formula; symmetry; system; method; remark; result
ordered Hf0.5Ti0.5S2; I41/amd; -; MACE-MPA-0+D3(BJ) (machine-learned potential); without LO-TO splitting; highest zone-center phonon frequency 462 cm-1
CrVS4; P-6m2; -1.5% isotropic strain within the (0001) plane; rev-vdW-DF2; -; "density of states within about 0.2 eV of the Fermi level 0.449 states/eV per atom; spin polarisation near the Fermi level -8.34 %; largest spin moment on one atom 0.290 μB"
LuScTa2O8; P2; -; HSE03; -; computed band gap 5.49 eV
AlGaO3; R3c; -; r2SCAN meta-GGA; without LO-TO splitting; highest zone-center phonon frequency 729 cm-1